First-principles data

## ZrSc<sub>4</sub>N<sub>4</sub> (space group I4/m)
HISS results
DOS within ~0.2 eV of E<sub>F</sub>: 0.261 states/eV per atom

## (110) Pd<sub>4</sub>Ti surface (space group I4/m), film thickness 13.1 Å
WC results
DOS within ~0.2 eV of E<sub>F</sub>: 0.913 states/eV per atom